First-principles data

Ni(CH2CHCH2)(CH2CHCH)/δ-Ni2Si(100) (Ni-terminated, axes b < a < c) by rev-vdW-DF2 -> shortest Ni–Si bond length between adsorbate and surface 2.27 Å, shortest bond from adsorbate Ni to surface Ni 2.50 Å, shortest C–Ni bond length between adsorbate and surface 1.99 Å, shortest C–Si bond length between adsorbate and surface 2.11 Å, longest intra-adsorbate Ni-C bond length 2.02 Å, longest intra-adsorbate C-C bond length 1.49 Å
Ni(cyclo[CCHCHCHCH]) adsorbed on Ni/Si-terminated NiSi(111) by rev-vdW-DF2 -> shortest Ni–Si bond length between adsorbate and surface 2.27 Å, shortest bond from adsorbate Ni to surface Ni 2.54 Å, shortest C–Si bond length between adsorbate and surface 1.88 Å, longest intra-adsorbate Ni-C bond length 2.23 Å, longest intra-adsorbate C-C bond length 1.45 Å